DFT results

CuAgN2C2O2 (C2/m, #12)
functional: LDA+U
remark: doubtful: it includes the strain energy of another functional's geometry
energy of mixing from AgNCO and CuNCO in the Cmcm structure: 10.39 meV/atom